Calculations on an F atom (bonded to Si of the surface; one of 2 alike) of reacted F2 (split into 2 × F (on Si)) on bare Si0.5Ge0.5(100), with buckled dimers (p(2×2)) (coverage 0.82 per nm²) with HSE06 ΔSCF on r2SCAN+rVV10 geometries (remark: not checked against measurements; one random arrangement of the alloy; other products may be lower) yield a F 1s BE shift (reference: F attached to F in F2 vapor) of -6.80 eV. With r2SCAN, we obtain for a Ca-on-Y substitution adjacent to a Si-on-Y substitution in C-type Y2O3 (charge 0, C1 symmetry, local vibrational mode: the highest of 4, mainly a stretch of O-Si) a fraction of the mode's kinetic energy localized on the defect's Si atom of 0.48, a fraction of the mode's kinetic energy on one O atom 1.67 Å from the defect Si atom of 0.37, a kinetic energy distribution (KED) fraction for the more strongly contributing of 2 O atoms located 1.69 Å from the defect Si of 0.06, a fraction of the mode's kinetic energy on an O atom 1.69 Å from the defect's Si (smaller fraction of 2 such atoms) of 0.04 and an angle between ⟨111⟩ and the displacement of the defect Si atom of 14 deg. Calculations on perovskite BaZrO3 with 1 Mg and 2 Ta both substituting for Zr per 8 formula units (most stable configuration found, fully relaxed, P4/m symmetry, pseudocubic a ≤ b ≤ c) with LDA (remark: not checked against measurements) yield a cell length a of 4.106 Å, a unit-cell edge length b of 4.106 Å, a c-axis lattice constant of 4.112 Å, a V/f.u. of 69.33 Å³ and an avg. ∠M–X–M (X = anion linking MX₆ octahedra) of 174.3 deg. Calculations on the reaction Ru(Me-amd)2(CO)2* → Ru(Me-amd)(CO)2* + Me-amd* on Al-terminated RuAl(100) precovered with 13.6 H per nm² (1.61 nm² cell, Me-amd: N,N'-dimethylacetamidinate) with RPBE//rev-vdW-DF2 (remark: the barrier may be far too high, as the path may not begin at the reactant's lowest pose; DFT didn't follow the whole path) yield a barrier height from the adsorbed reactant to the transition state of 0.98 eV.